Simulation summary

According to r2SCAN ΔSCF on r2SCAN+rVV10 geometries, a surface Ru atom (bonded to 6 Al and 4 Ru, and to I of the adsorbate; 0.1 Å above the adsorbate-free surface's top heavy atom; one of 2 alike) beside intact adsorbed SiH2I2 on bare RuAl(110) (coverage 1.00 per nm²) (remark: its lab check passed, but had no case like this; at best metastable, as a reacted form is lower) has a XPS chemical shift of Ru 3d5/2 from the substrate component of 0.11 eV, an initial-state contribution to the Ru 3d5/2 core-level shift relative to the substrate peak of 0.18 eV and a Ru 3d5/2 XPS shift due to final-state effects, measured from the substrate's own peak of -0.07 eV.